Computed values

Formula, Symmetry, Case, Functional, out-of-plane strain normal to (0001) [%]
Sn3Pt2Se10, P-3m1, ε_biax = +2% in the (0001) plane, r2SCAN+D3(BJ), -2.716